First-principles data

Within RPBE//r2SCAN+rVV10, the reaction InCl(g) → InCl* (adsorption of a growth species) on clean (110) face of InAs (1.57 nm² cell) (remark: not checked against measurements) is found to have a ΔE_ads (negative when energetically favorable) of -0.53 eV.
atomic O on the Ir(100) surface (1.7 O atoms/nm², most stable site) was studied in BEEF-vdW on rescaled rev-vdW-DF2 geometries (remark: the same calculation in rev-vdW-DF2 missed its lab check on pure metals; the real surface reconstructs, unlike this one), where its O adsorption energy E_ads referenced to gas-phase H2O minus H2 (negative values are exothermic) equals 0.53 eV.